P63mc ZnO(10-10) on Pmc21 AlInN2(010) [wurtzite (10-10)] by r2SCAN+rVV10 with HSE06 band edges -> valence offset (film less substrate) -0.61 eV, conduction offset (film less substrate) -0.61 eV
tetragonal SnO (001) covered by CsCl-type NdZn (110) by r2SCAN+rVV10 with HSE06 band edges (remark: this method failed a lab check: a barrier's change between two metals on one substrate; 4f levels left out) -> electron barrier -0.26 eV, hole barrier 0.50 eV
P63mc CdS(11-20) on R-3m MgCN2(01-12) by r2SCAN+rVV10 -> work of separation 0.59 J/m², shortest distance across 2.43 Å, interface dipole 0.70 eV
TiSi/Si (110) interface, with interfacial P by r2SCAN with HSE06 band edges (remark: this method failed its lab check) -> electron barrier 0.38 eV, hole barrier 0.74 eV